First-principles data

| compound | system | method | remark | surface energy (mean of both faces, relative to the equally strained crystal) [J/m²] | formation energy from unstrained monoclinic (P21/c) bulk [meV per cation] | E − E_min (E_min: lowest energy found for this film) [meV per cation] | absolute value of the vacuum-level discontinuity across the film [eV] |
|---|---|---|---|---|---|---|---|
| free-standing (110) slab of tetragonal (P42/nmc) ZrO₂ with 6 cation layers | indexed on a 3.6 × 3.6 × 5.2 Å cell, at +1.5% biaxial strain, bare, held to its symmetry | r2SCAN+rVV10 | not checked against measurements; keeps its phase only while its symmetry is held | 2.23 | 710.8 | 138 | 0.00 |